Calculated properties

According to r²SCAN, CaZnOS (space group P63mc) (remark: signs depend on the cell's orientation) has a d<sub>33</sub> (SHG) of -5.15 pm/V and a d<sub>31</sub> (SHG) of -0.93 pm/V.
According to r²SCAN, MgCd<sub>2</sub>Te<sub>3</sub> (space group Cc, monoclinic) (remark: signs depend on the cell's orientation) has a d<sub>33</sub> (SHG) of -44.6 pm/V, a d<sub>12</sub> (SHG) of -30.8 pm/V, a d<sub>11</sub> (SHG) of 30.4 pm/V, a d<sub>32</sub> (SHG) of 21.9 pm/V, a d<sub>31</sub> (SHG) of 21.4 pm/V and a d<sub>13</sub> (SHG) of 0.23 pm/V.
At the r²SCAN level, Zn2AuGaTe4 (space group I-42m) (remark: signs depend on the cell's orientation) shows a d<sub>14</sub> (SHG) of 143 pm/V.
At the r²SCAN level, ordered Hf<sub>0.25</sub>Zr<sub>0.75</sub>O<sub>2</sub> (space group I-42m, tetragonal) (remark: signs depend on the cell's orientation) shows a d<sub>14</sub> (SHG) of -0.53 pm/V.